First-principles data

Task: estimate the PBE+D3(BJ) result for a 2D sheet of 3R-WS2 (layer number N = 1).
Answer: average nearest-neighbor distance 2.411 angstrom, thickness excluding van der Waals radii 3.153 angstrom and lattice parameter a 3.159 angstrom

Q: What does PBEsol give for a film, in (110) orientation, of ZnS (~10 Å thick, outermost S replaced by Te)?
A: The average nearest-neighbor distance is 2.324 angstrom, the thickness excluding van der Waals radii is 8.710 angstrom and the substituent–host nearest-neighbor distance in the film is 2.500 angstrom.

Q: What does PBE give for the (11-20) surface of Mn2SbBi (P-6m2) (8.4 Å thick layer)?
A: The average nearest-neighbor distance is 2.738 angstrom, the film thickness measured between the outermost atomic centers is 6.668 angstrom and the min. internuclear distance is 2.708 angstrom.

Q: What does PBE+D3(BJ) give for a sheet of Janus SnSSe (P3m1) (3 layers)?
A: The average nearest-neighbor distance is 2.642 angstrom, the thickness excluding van der Waals radii is 14.97 angstrom and the mean interlayer spacing ⟨d⟩ is 5.946 angstrom.

Q: What does PBEsol give for the (10-10) surface of wurtzite GaN (P63mc) (8.3 Å thick layer)?
A: The average nearest-neighbor distance is 1.874 angstrom, the film thickness measured between the outermost atomic centers is 6.397 angstrom and the min. internuclear distance is 1.813 angstrom.

Q: What does PBEsol give for the (11-20) surface of GaCu2Sr (R-3m) (8.5 Å thick layer)?
A: The average nearest-neighbor distance is 2.577 angstrom, the film thickness measured between the outermost atomic centers is 6.606 angstrom and the min. internuclear distance is 2.413 angstrom.

Task: estimate the PBE result for the (11-20) surface of Al2PAs (R3m) (9.9 Å thick layer).
Answer: average nearest-neighbor distance 2.386 angstrom, film thickness measured between the outermost atomic centers 8.557 angstrom and min. internuclear distance 2.334 angstrom

Task: estimate the PBEsol result for the (001) surface of FeTi2S4 (C2/m) (5.1 Å film) (remark: doubtful).
Answer: average nearest-neighbor distance 2.238 angstrom, film thickness measured between the outermost atomic centers 4.436 angstrom and min. internuclear distance 2.201 angstrom

Task: estimate the LDA result for the (110) surface of MnS (Fm-3m) (10.1 Å thick layer).
Answer: average nearest-neighbor distance 2.299 angstrom, film thickness measured between the outermost atomic centers 8.430 angstrom and min. internuclear distance 2.209 angstrom

Task: estimate the PBE result for the (101) surface of ZnMgO2 (I41/amd) (7.7 Å thick layer).
Answer: average nearest-neighbor distance 2.034 angstrom, film thickness measured between the outermost atomic centers 6.623 angstrom and min. internuclear distance 1.991 angstrom

Q: What does PBE give for the (11-20) surface of Be (P63/mmc) (3.4 Å film)?
A: The average nearest-neighbor distance is 2.133 angstrom, the film thickness measured between the outermost atomic centers is 2.114 angstrom and the min. internuclear distance is 2.114 angstrom.

Q: What does PBEsol give for the (100) surface of Cu3Ti-type SnCu3 (6.4 Å thick layer)?
A: The average nearest-neighbor distance is 2.610 angstrom, the film thickness measured between the outermost atomic centers is 4.735 angstrom and the min. internuclear distance is 2.531 angstrom.